First-principles data

TlLuF$_6$ (space group #174), start: r²SCAN
functional: GW (G0W0@r2SCAN)
theoretical VBM–CBM gap: 6.57 eV

Rb$_2$NdScSe$_4$ (space group #166)
functional: r2SCAN+rVV10
remark: 4f moments left out
magnetic moment per atom: 0.00 Bohr magnetons per atom

WSe$_2$ (space group #187)
functional: an optimally tuned hybrid (PBE-based)
optimally tuned short-range exact-exchange fraction: 4.2 %
quadratic spread of the Wannier function used to tune the functional: 4.23 Å²

ThSbN (space group #129)
functional: r²SCAN
volume per atom: 23.6 Å^3/atom

NaMnAs (space group #62)
functional: r2SCAN+rVV10
magnetic moment per atom: 0.00 Bohr magnetons per atom

TlCo$_2$SbO$_6$ (space group #12)
functional: r2SCAN+rVV10
magnetic moment per atom: 0.00 Bohr magnetons per atom

Ti2NiP2 (space group P63/mmc)
functional: r²SCAN
theoretical VBM–CBM gap: 0.00 eV

FeRh$_3$ (space group #221)
functional: GGA-PBE
maximum local magnetic moment: 2.95 Bohr magnetons
saturation magnetization: 0.00 T
unsigned degree of spin polarisation at E$_F$: 0.0 %
E(lowest non-FM order) − E(FM): -49 meV per magnetic atom